DFT results

r²SCAN run on Ni2CoScC (P4/mmm, #123) finished: Co–C nearest-neighbor distance = 1.91 Å, Ni–C nearest-neighbor distance = 1.93 Å, Sc–Ni nearest-neighbor distance = 2.71 Å
r2SCAN+rVV10 run on ZnYFrPo3 (Cmcm, #63) finished: V/N = 38.6 Å3/atom
r2SCAN+U+rVV10 run on MnN2H6Br2 (C2/m, #12) finished: V/N = 12.7 Å3/atom
r²SCAN run on Cu2Sc2Sb (P4/mbm, #127) finished: V/N = 18.1 Å3/atom